When Hf₄AuGeC₂ in P6̄m2 is calculated with r2SCAN, the formation enthalpy is -0.87 eV atom⁻¹.

We ran vdW-DF-C09 on LaBN₂ in R3̄m (-2.25% biaxial strain in the (10-10) plane) and found that its ΔE vs. the undeformed cell is 10.43 meV atom⁻¹ and its avg. in-plane stress (+ = tension) is -4.312 GPa.

We ran PET-MAD-S 1.6 (machine-learned potential) on Y3Au2Ag in P4/mmm and found that its formation enthalpy is -0.73 eV atom⁻¹.

When Li₂Tl₂STeSe₂ in P1 is calculated with MACE-MPA-0+D3(BJ) (machine-learned potential), the aggregate shear-wave velocity VS is 1.407 km s⁻¹ and the elastic Debye temperature θD is 157.1 K.

When InAl₅N₆ in P3m1 is calculated with TPSSh, the calculated lowest direct bandgap is 2.144 eV.

When Sc2S2Te in Immm (+1.5% biaxial strain in the (100) plane) is calculated with r2SCAN, the volume is 25.7 Å^3/atom.

We ran HSE06 on ZrV₂B₆ in P6/mmm (on the lattice of NbV2B6) and found that its density of states within about 0.2 eV of the Fermi energy is 0.264 states/eV per atom.

We ran PBEsol on KNa2TlBr2Cl2 in P2/m and found that its volume is 28.5 Å^3/atom.